Computed values

Compound & Space group & System & Method & Result \\
\hline
Hg2Zn5S6Se & Cm & - & SevenNet-l3i5+D3(BJ) (machine-learned potential) & shear modulus (Hill average) 21.90 GPa; Young's modulus (Hill average) 59.30 GPa; Poisson's ratio (Hill average) 0.354 \\
Rb$_4$SSe & R$\bar{3}$m, #166 & (11$\bar{2}$0) surface plane, 8.3 Å film & PET-MAD-S 1.6 (machine-learned potential) & surface energy 0.3 J/m² \\